First-principles data

Ti2WO6 in P-31m, (10-10) surface, ending in TiO2 over WO2 / r2SCAN / surface energy: 1.49 J/m2
orthorhombic AlIrO₄ in Cmmm, (100) slab, outermost layer O, subsurface AlIrO₂ / r2SCAN / surface energy: 1.82 J/m2
orthorhombic AgAu₂Ga₂MgY₃ in Amm2, (010) slab, outermost layer a half-occupied layer of YMgAg, subsurface Ga / r2SCAN / surface energy: 1.27 J/m2
monoclinic Ca₂FeN₂ in C2/m, (20-1) slab, outermost layer Ca, subsurface CaN₂ / r2SCAN / surface energy: 0.83 J/m2
orthorhombic Cu₂O₅Y₂ in Pnma, (010) slab, outermost layer Y, subsurface 2 O / r2SCAN / surface energy: 1.96 J/m2
orthorhombic CaO₄Sc₂ in Pnma, (001) slab, outermost layer O, subsurface O and Ca / r2SCAN / surface energy: 1.24 J/m2
orthorhombic BNi₃ in Pnma, (001) slab, outermost layer B, subsurface Ni / r2SCAN / surface energy: 2.54 J/m2
wurtzite InSb, (21-30) slab, outermost layer InSb, subsurface InSb / r²SCAN+rVV10 / surface energy: 0.50 J/m2
orthorhombic AlMoO₇V in Pnma, (010) slab, outermost layer a half-occupied layer of O, subsurface a half-occupied layer of O, AlVMoO₃, 2 O, 2 O and AlVMoO₃ / r2SCAN / surface energy: 0.79 J/m2
SrP15 in P-1, (1-10) surface, ending in P over 2 P (out of 5 P), 2 P, P, 3 P (out of 5 P) and 3 P / r²SCAN+rVV10 / surface energy: 0.38 J/m2
cubic In₇Sr₁₁ in Fm-3m, (100) slab, outermost layer In, subsurface 4 In / r2SCAN / surface energy: 0.58 J/m2
orthorhombic Rb₂S₄W in Pnma, (100) slab, outermost layer RbS₂, subsurface S, a half-occupied layer of W and Rb / r²SCAN+rVV10 / surface energy: 0.34 J/m2
half-Heusler NiSbZn, (110) slab, outermost layer NiSbZn, subsurface NiSbZn / r2SCAN / surface energy: 1.05 J/m2
trigonal As₄GeSe₇ in P-3m1, (10-12) slab, outermost layer Se, subsurface AsSe / r²SCAN+rVV10 / surface energy: 0.34 J/m2
HgCd4O5 in C2/m, (31-2) surface, ending in HgCd4O5 over HgCd4O5 / r2SCAN / surface energy: 0.64 J/m2
orthorhombic Au₃BaCa in Cmcm, (001) slab, outermost layer Au3BaCa, subsurface Au3BaCa / r2SCAN / surface energy: 0.72 J/m2
ω-Zr, (10-11) slab, outermost layer Zr, subsurface Zr and Zr / r2SCAN / surface energy: 1.82 J/m2; vs measured: Zr (α (hcp), P63/mmc): mean surface energy = 1.9 J/m²
monoclinic S₆SnTe₂ in C2/m, (40-1) slab, outermost layer S, subsurface Te / r²SCAN+rVV10 / surface energy: 0.23 J/m2
orthorhombic CrMoO₄ in Cmm2, (111) slab, outermost layer a half-occupied layer of Cr, subsurface O and MoO / r2SCAN / surface energy: 1.46 J/m2
orthorhombic CaS₄Sc₂ in Pnma, (001) slab, outermost layer S, subsurface CaS / r2SCAN / surface energy: 0.76 J/m2
tetragonal BeCd₄S₅ in I-4, (210) slab, outermost layer S, subsurface Cd₄BeS₃ / r2SCAN / surface energy: 0.48 J/m2
VCoSi in Pnma, (210) surface, ending in Si over V / r2SCAN / surface energy: 2.49 J/m2
CaIrO3 in P6322, (11-20) surface, ending in O over 2 O / r2SCAN / surface energy: 1.06 J/m2
rhombohedral C₃Si₂Ti₅ in R-3m, (01-12) slab, outermost layer Si, subsurface Ti, Ti, C and TiC / r2SCAN / surface energy: 2.01 J/m2
Heusler CuRh₂Sn, (111) slab, outermost layer a half-occupied layer of Cu, subsurface Rh / r2SCAN / surface energy: 1.97 J/m2
cubic AsIn₄Sb₃ in P-43m, (100) slab, outermost layer a half-occupied layer of Sb, subsurface 2 In / r²SCAN+rVV10 / surface energy: 0.68 J/m2
trigonal As₂TeY₃ in P-3m1, (0001) slab, outermost layer a half-occupied layer of Te, subsurface Y / r²SCAN+rVV10 / surface energy: 1.19 J/m2
Cd2TeSe in P3m1, (11-20) surface, ending in Cd2TeSe over Cd2TeSe / r²SCAN+rVV10 / surface energy: 0.34 J/m2
rhombohedral AsCuSSi in R3m, (11-20) slab, outermost layer AsCuSSi, subsurface AsCuSSi / r2SCAN / surface energy: 0.63 J/m2
orthorhombic PtRh₂Ti₃ in Cmmm, (110) slab, outermost layer a half-occupied layer of Pt, subsurface Ti / r2SCAN / surface energy: 2.38 J/m2
Ho3Co2Ge3 in Cmcm, (010) surface, ending in 2 Ho over 2 Ge / r2SCAN / surface energy: 1.04 J/m2
monoclinic Ba₂InSn in P2₁/m, (100) slab, outermost layer In, subsurface Ba / r2SCAN / surface energy: 0.59 J/m2